| Formula | Symmetry | Theory | Density [g/cm³] | Energy above competing phases [meV/atom] | Cohesive energy [eV/atom] |
|---|---|---|---|---|---|
| Ag₂Cs₂F₁₃ | C2, monoclinic | r²SCAN | 3.88 | 44 | 2.49 |
| WGdO₄Br | C2/m, monoclinic | r2SCAN+rVV10 | 6.33 | 0 | 6.38 |